Computed values

Task: estimate the r2SCAN result for FeMn₂Ge₃ (No. 65).
Answer: stiffness matrix element C11 265 GPa, stiffness matrix element C12 85.6 GPa, stiffness matrix element C13 53.6 GPa, stiffness matrix element C22 271 GPa, stiffness matrix element C23 49.2 GPa and stiffness matrix element C33 248 GPa

Q: What does r2SCAN give for AgMnSc₂ (No. 123)?
A: The bulk modulus B0 is 74 GPa.